Computed values

interstitial O near the interface of SiO2 on the polar faces of Al0.25Ga0.75N, 0.5 Å into the amorphous SiO2 from interface 2, the N face, (000-1), of Al0.25Ga0.75N against SiO2, bonded to 1 Ga + 1 Si at charge +2, bonded to 1 Ga + 1 Si at charge -2 by HISS (remark: one site in one model; a metastable level in HSE06; the defect moves or rebonds away from this site; its depth differs with its charge; the same calculation in HSE06 missed its lab check) → 0/-1 CTL relative to the Al0.25Ga0.75N VBM 3.93 eV
a Si dangling bond (backed by three N) with P in place of the Si near the interface of Si3N4 on the polar faces of Al0.25Ga0.75N, 5.1 Å into the amorphous Si3N4 from interface 2, the N face, (000-1), of Al0.25Ga0.75N against Si3N4 by hybrid DFT (HSE06) (remark: one site in one model; a metastable level; a nearby site is lower; a lower state of another sort isn't counted; this method missed its lab check) → +1/0 CTL relative to the Al0.25Ga0.75N VBM 1.17 eV
N vacancy close to the Al0.25Ga0.75N(0001)/Al2O3 interface, 0.9 Å into Al0.25Ga0.75N from interface 2, N-face Al0.25Ga0.75N (000-1) / Al2O3, mixed 1 Al, 3 Ga coordination by hybrid DFT (HSE06) (remark: one site in one model; one charge is only metastable; this method missed its lab check) → 0/-1 CTL relative to the Al0.25Ga0.75N VBM 4.05 eV, (0/-1) charge transition level below the CBM of Al0.25Ga0.75N -0.34 eV, (0/-1) charge transition level above the VBM of amorphous Al2O3 5.08 eV, E_c − E(0/-1), amorphous Al2O3 0.36 eV